DFT results

Compound; Space group; Theory; Auxiliary-field QMC cohesive energy E_coh [eV atom⁻¹]; Fraction of the cohesive energy due to electron correlation [%]; experiment
CdH2IN; Pmma; AFQMC on cohesion (with the RPA's size correction); 2.842; 39; -
BaSn3S4; Pm; AFQMC on cohesion (with the RPA's size correction); 4.01; 45; -
Ga2SnTe; I-42d; AFQMC on cohesion (with the RPA's size correction); 3.11; 49; -
Mg3MoN4; I-42m; AFQMC on cohesion (with the RPA's size correction); 4.69; 53.5; -
As2O8Sr3; R-3m; AFQMC on cohesion (with the RPA's size correction); 5.13; 41; -
N2SrZn2; P-3m1; AFQMC on cohesion (with the RPA's size correction); 3.26; 59.6; -
AlNbO4; C2/m; AFQMC on cohesion (with the RPA's size correction); 6.63; 38; -
zircon-type AsO4Sc; I4_1/amd; AFQMC on cohesion (with the RPA's size correction); 5.55; 41; -
Li4O5W; I4; AFQMC on cohesion (with the RPA's size correction); 5.237; 41; -
Ba3SrN2F2; Cm; AFQMC on cohesion (with the RPA's size correction); 4.31; 44; -
B4C; Cm; AFQMC on cohesion (with the RPA's size correction); 6.43; 26; B4C (R-3m): cohesive energy 3020 kJ/mol, or 6.26 eV per atom
zinc-blende InP; F-43m; AFQMC on cohesion (with the RPA's size correction); 3.39; 48; cohesive energy 630 kJ/mol (heats of formation)
Al2MgS2Se2; R-3m; AFQMC on cohesion (with the RPA's size correction); 4.182; 33; -
As4CdIn2Si; I-42m; AFQMC on cohesion (with the RPA's size correction); 3.113; 52; -
Mg2N2Zn; I4/mmm; AFQMC on cohesion (with the RPA's size correction); 3.402; 53; -
cubic MoNa2O4; -; AFQMC on cohesion (with the RPA's size correction); 4.966; 51; -
LiMgN; F-43m; AFQMC on cohesion (with the RPA's size correction); 3.46; 44.3; -
Mg2SSe; R-3m; AFQMC on cohesion (with the RPA's size correction); 3.82; 33; -
AlGaMgSe4; I-4; AFQMC on cohesion (with the RPA's size correction); 3.72; 36.2; -
β-B2O3; Cmc2_1; AFQMC on cohesion (with the RPA's size correction); 6.65; 27; B2O3 (phase not stated): cohesive energy 6.467 eV per atom (heats of formation)
orthorhombic MgSiN2; Pna21; AFQMC on cohesion (with the RPA's size correction); 5.39; 36.6; -
MgN2Zr; I4_1/amd; AFQMC on cohesion (with the RPA's size correction); 5.92; 40; -
BeP2Sn; I-42d; AFQMC on cohesion (with the RPA's size correction); 3.82; 45; -
Be2N3P; Cmc2_1; AFQMC on cohesion (with the RPA's size correction); 5.368; 37; -